{"compound": "Pb3Ge5", "space_group": "#25", "method": "DFT-PBEsol", "formation energy [eV/atom]": 0.25}
{"compound": "MoS2", "system": "sheet, -1.2% biaxial strain in its plane", "method": "DFT-PBEsol", "electron effective mass [m_e]": 0.72}
{"compound": "RuAsP", "space_group": "#31", "expt.": "RuAsP (phase not stated): optical gap = 0.8 eV (298 K, approximate, sintered powder, diffuse reflectance)", "method": "DFT-r2SCAN", "computed band gap [eV]": 0.49}
{"compound": "gallium(III) phosphide", "system": "two-dimensional crystal, keeping the InP lattice", "method": "HSEsol", "remark": "doubtful: this k-mesh is coarse for a metal", "work function [eV]": 5.92}